{"formula": "ZrPdSi", "sg": "Pnma", "xc": "r2SCAN", "average Bader volume per Zr atom [Å^3]": 13.9, "average Bader volume per Pd atom [Å^3]": 18.5, "average Bader volume per Si atom [Å^3]": 16.8}